Calculations on Ti2NbN3 in Immm with r2SCAN meta-GGA yield a maximum distance from N to its first-shell neighbors of 2.203 Å.